{"formula": "EuPaS4", "sg": "I41/amd", "xc": "r2SCAN meta-GGA", "max. atomic moment [μB]": 6.38, "μ0M [T]": 0.00, "lowest energy among non-FM spin configurations, referenced to FM [meV per magnetic atom]": -32}
{"formula": "InCrTeO6", "sg": "P321, No. 150", "xc": "r²SCAN, for one domain at 0 K", "abs(d33) [pC/N]": 0.0}
{"formula": "Ca4BiBr5", "sg": "C2/m, No. 12", "xc": "HSE06 hybrid DFT", "V/N [A^3/atom]": 35}
{"formula": "AgCr2Se4", "sg": "Fd-3m, No. 227", "case": "(110)-oriented surface", "xc": "r2SCAN meta-GGA", "surface energy per unit area [J/m2]": 0.7}
{"formula": "BeHgGe2P4", "sg": "I-4, No. 82", "xc": "r2SCAN meta-GGA", "magnetization M [μB per atom]": 0.0}
{"formula": "CaCu3Fe2Sb2O12", "sg": "Pn-3, No. 201", "xc": "r²SCAN+U", "magnetization M [μB per atom]": 0.3}
{"formula": "La2Pd6Zn", "sg": "P-3m1, No. 164", "xc": "r2SCAN meta-GGA", "density [g/cc]": 9.57, "energy relative to competing phases [meV atom⁻¹]": 19, "cohesive energy [eV atom⁻¹]": 4.57, "DOS(EF) [per eV per atom]": 0.26}
{"formula": "CsCl-type iron rhodium", "case": "double counting: fixed, kelvin: 600", "xc": "r²SCAN+DMFT at 600 K with a fixed double counting", "S²σ (paramagnetic, DMFT, T = 600 K) [μW/(cm K²)]": 0.1}